With r²SCAN+D3(BJ)-ATM, we obtain for a (100) slab of strontium palladium silver arsenide (SrPdAgAs2) in P4/nmm, tetragonal (6.6 Å film) a work function of 4.2 eV.

With PET-OMat-S (machine-learned potential), we obtain for thallium nickelate (001) in Pnma, orthorhombic (7.8 Å film) a surface energy per unit area of 0.9 J/m2.

Calculations on a thin film exposing the (001) face of Ti-Ta-Nb compound Ti2TaNb8 (about 12 Å thick (on the ordered crystal's own axes), with V for the outermost Nb) with r²SCAN yield a DOS near EF (about ±0.2 eV) of 1.247 states/eV per atom, a spin polarisation in the vicinity of the Fermi level of 4.33 % and a largest local magnetic moment (spin contribution) of 2.437 Bohr magnetons.

Calculations on the (001) surface of PtPd2Cu in Cmcm (7.6 Å film) with r²SCAN+rVV10 yield a work function of 5.3 eV.

Calculations on the neutral gallium vacancy (V_Ga) in In4Ga2PAs5 in C2, monoclinic (36-atom cell, from the pure elements) with DFT-LDA (remark: doubtful: it includes the strain energy of another functional's geometry) yield a ΔEf of 3.5 eV.

Calculations on the (110) surface of NbRu2Al in P4/mmm (4.4 Å film) with r²SCAN+rVV10 yield a theoretical band-gap energy of 0.0 eV.

With r²SCAN+rVV10, we obtain for an oxygen atom occupying a sulfur lattice site (O_S) (2-fold site) in PdGeS2Se in C2/m, monoclinic (1 in 12) a unit-cell edge length a of 14.33 angstrom, a cell parameter along the b axis of 3.457 angstrom, a cell parameter along the c axis of 9.362 angstrom, a mean distance between the dopant and its 2 nearest neighbours of 1.803 angstrom and a relative change in mean atomic volume of -1.272 %.

With GGA-PBEsol, we obtain for SrYAgSSe2 in Cmcm, orthorhombic an E_form of -1.6 eV per atom.

With vdW-DF, we obtain for tantalum germanide (TaGe) in F-43m, cubic a cell volume per atom of 26 Å³/atom.

With MACE-MPA-0 (machine-learned potential), we obtain for a neutral scandium antisite on the cobalt site (Sc_Co) in Sc-Co-Ga compound Sc2CoGa in P4/mmm, tetragonal (32-atom cell, from the pure elements) a ΔEf of 1.8 eV.

With r²SCAN, we obtain for Ca6CuPdGa6Sn4 in P-62m, hexagonal (remark: doubtful) a mixing energy relative to Ca3PdGa3Sn2 and Ca3CuGa3Sn2 in the P-62m structure of -4.142 meV/atom.

With HSE, we obtain for the (11-20) surface of Al2WO6 in P-31m (7.2 Å film) (remark: doubtful: the cell's symmetry or starting geometry may have kept it from a lower structure) a theoretical band-gap energy of 3.5 eV.

Calculations on a (100) slab of Hf-Pt-Cu compound HfPt2Cu in I4/mmm, tetragonal (7.9 Å film) with HSE yield a theoretical band-gap energy of 0.0 eV.

Calculations on S substituting for O in CuRh2O4 in I41/amd (1 in 16) with GGA-PBEsol yield a DOS near EF (about ±0.4 eV) of 0.858 states/eV per atom, a net μ_spin per cell of 0.000 Bohr magnetons and a largest local magnetic moment (spin contribution) of 0.000 Bohr magnetons.

With GGA-PBEsol, we obtain for the Hf-Ta-Ni compound Hf2TaNi in P4/mmm, tetragonal an E_form of -0.2 eV per atom.

With SOGGA, we obtain for an iron atom occupying a copper lattice site (Fe_Cu) in Pt-Cu compound PtCu3 in Pm-3m, cubic (1 in 24) a substitution energy of 0.2 eV.